DFT results

1. tetragonal YRu₂Si₂ [I4/mmm], averaged over orientations, single crystal with fully diffuse surfaces: r2SCAN with spin–orbit coupling + a Boltzmann size-effect model (remark: not checked against measurements; its bulk resistivity comes from a calculation that missed its lab check) electrical resistivity as a 5 nm thin film at 295 K 29.6 μΩ cm, electrical resistivity as a 10 nm thin film at 295 K 22.9 μΩ cm, electrical resistivity as a 20 nm thin film at 295 K 19.3 μΩ cm, electrical resistivity as a 50 nm thin film at 295 K 17.3 μΩ cm
2. Li2MgIn [Fm-3m], (111) top surface, current along [10-1], single crystal with fully diffuse surfaces: r2SCAN + a Boltzmann size-effect model (remark: not checked against measurements; its bulk resistivity comes from a calculation that missed its lab check) electrical resistivity as a 5 nm thin film at 295 K 21.8 μΩ cm, electrical resistivity as a 10 nm thin film at 295 K 15.4 μΩ cm, electrical resistivity as a 20 nm thin film at 295 K 11.9 μΩ cm